{"compound": "ordered MoSe1.5Te0.5", "space_group": "P3m1, no. 156", "system": "neutral point defect V_{Se} (site 3 of 3), relative to the pure elements, supercell of 24 atoms", "method": "LDA", "ΔEf [eV]": 3.38}
{"compound": "orthorhombic barium lead oxide", "system": "neutral point defect H_{i}, relative to the pure elements, supercell of 30 atoms", "method": "r2SCAN", "ΔEf [eV]": -0.79}
{"compound": "2H-moly disulfide", "space_group": "P6_3/mmc, no. 194", "system": "neutral point defect S_{Mo}, in the sulfur-rich limit, using a cell of 24 atoms", "method": "PBE+D3(BJ)", "ΔEf [eV]": 2.88}
{"compound": "TiMoN2", "space_group": "Pmm2", "system": "neutral Mo-on-Ti antisite, 32-atom cell, from the pure elements", "method": "r2SCAN", "ΔEf [eV]": 2.57}
{"compound": "ordered Si0.875Ge0.125", "space_group": "P-43m, no. 215", "system": "neutral point defect V_{Ge}, in the silicon-rich limit, using a cell of 32 atoms", "method": "PBE", "ΔEf [eV]": 3.71}
{"compound": "LiSbTe2", "space_group": "R-3m, no. 166", "system": "neutral point defect Sb_{Te}, biaxially strained by -1% in the (0001) plane (ordered-cell indices), supercell of 28 atoms, chemical potentials of the pure elements", "method": "PBE", "ΔEf [eV]": 0.91}
{"compound": "NaTl-type lithium aluminide", "system": "neutral point defect V_{Al}, in the aluminum-rich limit, using a cell of 32 atoms", "method": "rSCAN", "remark": "doubtful: it includes the strain energy of another functional's geometry", "ΔEf [eV]": 1.00}
{"compound": "BiGaO3", "space_group": "R3c, no. 161", "system": "neutral point defect Bi_{Ga}, relative to the pure elements, supercell of 30 atoms", "method": "PBE+D3", "remark": "doubtful: it includes the strain energy of another functional's geometry", "ΔEf [eV]": 3.44}
{"compound": "ordered Ge0.375Si0.625", "space_group": "P3m1, no. 156", "system": "neutral point defect V_{Ge} (site 1 of 3), in the silicon-rich limit, using a cell of 32 atoms", "method": "PBEsol", "remark": "doubtful: it includes the strain energy of another functional's geometry", "ΔEf [eV]": 2.61}
{"compound": "NbWTe4", "space_group": "P-6m2", "system": "neutral O interstitial, 24-atom cell, from the pure elements", "method": "rev-vdW-DF2", "ΔEf [eV]": -0.76}
{"compound": "ordered Sn0.875Si0.125", "space_group": "P3m1, no. 156", "system": "neutral point defect V_{Sn} (site 6 of 7), in the silicon-rich limit, using a cell of 32 atoms", "method": "r2SCAN", "remark": "doubtful", "ΔEf [eV]": 1.92}
{"compound": "PdAs2", "space_group": "Pa-3", "system": "neutral As vacancy, 24-atom cell, Pd-rich", "method": "r2SCAN", "remark": "doubtful: it includes the strain energy of another functional's geometry", "ΔEf [eV]": 1.32}
{"compound": "ordered W0.5Mo0.5Te2", "space_group": "P2_1/m, no. 11", "system": "neutral point defect V_{Te} (site 2 of 4), relative to the pure elements, supercell of 24 atoms", "method": "optB88-vdW", "remark": "doubtful: it includes the strain energy of another functional's geometry", "ΔEf [eV]": 2.19}
{"compound": "HfZrSe2Te2", "space_group": "P3m1", "system": "neutral Hf vacancy, 24-atom cell, from the pure elements", "method": "r2SCAN+rVV10", "remark": "doubtful: it includes the strain energy of another functional's geometry", "ΔEf [eV]": 5.19}
{"compound": "Sc3InAl2N6", "space_group": "P3m1, no. 156", "system": "neutral point defect V_{Al} (site 2 of 2), relative to the pure elements, supercell of 48 atoms", "method": "PBE", "remark": "doubtful: it includes the strain energy of another functional's geometry", "ΔEf [eV]": 6.90}
{"compound": "palladium ditelluride (PdTe2)", "space_group": "Pa-3, no. 205", "system": "neutral point defect Te_{i}, in the tellurium-rich limit, using a cell of 24 atoms", "method": "LDA", "remark": "doubtful: it includes the strain energy of another functional's geometry", "ΔEf [eV]": 1.85}
{"compound": "SnGe3Si2N8", "space_group": "Pm", "system": "neutral Sn-on-Si antisite (site 2 of 2), 42-atom cell, from the pure elements", "method": "PET-OMat-S (machine-learned potential)", "ΔEf [eV]": 3.69}
{"compound": "ordered GaP0.5As0.5", "space_group": "Cm, no. 8", "system": "neutral point defect V_{P} (site 1 of 2), relative to the pure elements, supercell of 32 atoms", "method": "PBEsol+D3(BJ)", "remark": "doubtful: it includes the strain energy of another functional's geometry", "ΔEf [eV]": 3.38}
{"compound": "Cr2VO4", "space_group": "Fd-3m", "system": "neutral V vacancy, 28-atom cell, from the pure elements", "method": "PBEsol", "ΔEf [eV]": -0.08}
{"compound": "double perovskite barium magnesium tungstate", "system": "neutral point defect V_{Ba}, relative to the pure elements, supercell of 30 atoms", "method": "PBE", "ΔEf [eV]": 8.56}
{"compound": "ordered Zr0.25Ti1.75N", "space_group": "Amm2, no. 38", "system": "neutral point defect V_{N} (site 2 of 3), relative to the pure elements, supercell of 24 atoms", "method": "SevenNet-l3i5 (machine-learned potential)", "ΔEf [eV]": 4.53}
{"compound": "Ru4Pb4O13", "space_group": "I-4m2, no. 119", "system": "neutral point defect V_{O} (site 1 of 3), relative to the pure elements, supercell of 42 atoms", "method": "RPBE", "remark": "doubtful: it includes the strain energy of another functional's geometry", "ΔEf [eV]": 3.12}
{"compound": "SnGe4Si7", "space_group": "P1, no. 1", "system": "neutral point defect Sn_{Si} (site 1 of 7), relative to the pure elements, supercell of 24 atoms", "method": "PBE", "ΔEf [eV]": 0.49}
{"compound": "ordered HfS0.5SeTe0.5", "space_group": "P3m1, no. 156", "system": "neutral point defect Hf_{i}, relative to the pure elements, supercell of 24 atoms", "method": "PET-MAD-S 1.6 (machine-learned potential)", "remark": "doubtful: it includes the strain energy of another functional's geometry", "ΔEf [eV]": -0.87}
{"compound": "RuTe2", "space_group": "Pa-3", "system": "neutral Ru vacancy, 24-atom cell, Te-rich", "method": "optB86b-vdW", "remark": "doubtful: it includes the strain energy of another functional's geometry", "ΔEf [eV]": 1.19}
{"compound": "In3PAsSb", "space_group": "P3m1, no. 156", "system": "neutral point defect P_{As}, relative to the pure elements, supercell of 24 atoms", "method": "PBEsol", "remark": "doubtful", "ΔEf [eV]": 0.06}
{"compound": "platinum (Pt)", "space_group": "I4/mmm, no. 139", "system": "neutral point defect H_{i}, 27-atom supercell at -1% equibiaxial strain parallel to (001), pure elements as reservoirs", "method": "SevenNet-l3i5 (machine-learned potential)", "ΔEf [eV]": 1.18}
{"compound": "ordered Ga0.5Al0.5P", "space_group": "Pmn2_1, no. 31", "system": "neutral point defect P_{Ga}, 32-atom supercell at +1.5% equibiaxial strain parallel to (001), pure elements as reservoirs", "method": "revPBE", "remark": "doubtful: it includes the strain energy of another functional's geometry", "ΔEf [eV]": 2.67}
{"compound": "beta-Mn-type Mo3Al2C", "system": "neutral point defect V_{Mo}, relative to the pure elements, supercell of 24 atoms", "method": "LDA", "remark": "doubtful: it includes the strain energy of another functional's geometry", "ΔEf [eV]": 2.10}
{"compound": "Si4Ge3Sn", "space_group": "Pmm2", "system": "neutral Si vacancy (site 3 of 4), 32-atom cell, from the pure elements", "method": "LAK", "remark": "doubtful: it includes the strain energy of another functional's geometry", "ΔEf [eV]": 3.07}
{"compound": "lithium niobite (LiNbO2)", "space_group": "P6_3/mmc, no. 194", "system": "neutral point defect V_{O}, relative to the pure elements, supercell of 32 atoms", "method": "SevenNet-l3i5 (machine-learned potential)", "ΔEf [eV]": 5.42}
{"compound": "Ga2CS", "space_group": "R3m, no. 160", "system": "neutral point defect V_{Ga} (4-fold site), relative to the pure elements, supercell of 28 atoms", "method": "PET-OMat-S (machine-learned potential)", "ΔEf [eV]": 3.02}